Simulation summary

Formula, Symmetry, System, Method, Remark, Result
Ta2WMoS8, "Pmm2, #25", -, PBE+D3(BJ), -, electronic DOS in a window of about ±0.4 eV centered on the Fermi energy 0.415 states/eV per atom
AuAg3Sn4, "Pmma, #51", -, r2SCAN, -, electronic DOS in a window of about ±0.4 eV centered on the Fermi energy 0.345 states/eV per atom
Ge2BiSb3Te8, "C222, #21", -, revPBE, -, electronic DOS in a window of about ±0.4 eV centered on the Fermi energy 0.359 states/eV per atom
NbWS2Se2, P3m1, -, PBE, doubtful, electronic DOS in a window of about ±0.4 eV centered on the Fermi energy 0.372 states/eV per atom
alpha-Ta5Si3, "I4/mcm, #140", -, PBE, -, electronic DOS in a window of about ±0.4 eV centered on the Fermi energy 0.372 states/eV per atom
RhCo11, "Pmm2, #25", "+4.5% biaxial strain in the (100) plane, other dimensions held", PBEsol, -, electronic DOS in a window of about ±0.4 eV centered on the Fermi energy 1.115 states/eV per atom; near-E_F spin polarization -56.51 %; max. atomic spin moment m_s 1.752 μ_B; energy difference ΔE with respect to the unstrained lattice 66.24 meV/atom; mean in-plane stress (negative in compression) 20.03 GPa
Cu2PI, P-6m2, at 3 GPa, PBE+D3(BJ), -, electronic DOS in a window of about ±0.4 eV centered on the Fermi energy 0.369 states/eV per atom
ZrNbN2, "P-3m1, #164", -, PBE, -, electronic DOS in a window of about ±0.4 eV centered on the Fermi energy 0.408 states/eV per atom